compound	system	functional	remark	log10 of the prefactor of the reaction from the adsorbed state in s⁻¹ (250 °C)	log10 of the rate constant of the reaction from the adsorbed state in s⁻¹ (250 °C)
a-HfO2 (6.7 OH/nm²)	reaction Ge2H6 → GeH2(GeH3)* + H*, 1.19 nm² slab cell, gas phase at 10 Pa	transition-state theory on r2SCAN+rVV10	this method missed its lab check on sticking probabilities; one patch of a glass that a learned potential made; other bonds change too; with estimated vibrations	11.6	-1.8
pristine Cu(111)	reaction [C4H9S]* + Ru(PhEt)(Et-chd) → [C4H9S]Ru(PhEt)* + Et-chd (Ru(PhEt)(Et-chd) = (1-ethyl-1,4-cyclohexadiene)(ethylbenzene)ruthenium) at a full inhibitor layer of butanethiol (bound by BuSH → C4H9S* + ½ H2; 6.1 per nm²), 1.48 nm² slab cell, gas phase at 10 Pa	transition-state theory on r2SCAN+rVV10	not checked against measurements; from a constrained structure, not a true saddle; its electronic state is in doubt; with estimated vibrations	15.9	-57.8